Compound	Case	Theory	Remark	Core-level W 4f7/2 binding energy (from the Fermi level, calibrated to one measured line) [eV]	Core-level W 4f7/2 binding-energy shift (relative to the substrate's own line) [eV]
clean (110) surface of tungsten	surface W atom (bonded to 2 H and 10 W, and to 2 C of the adsorbate; 0.2 Å above the adsorbate-free surface's top heavy atom) beside intact adsorbed (2,4-dimethylpentadienyl)(ethylcyclopentadienyl)ruthenium, adsorbate coverage of 0.88 per nm²	RPBE ΔSCF on r2SCAN+rVV10 geometries	its lab check passed, but had no case like this; partly dissociated, with a bond stretched by over 18%	31.61	0.22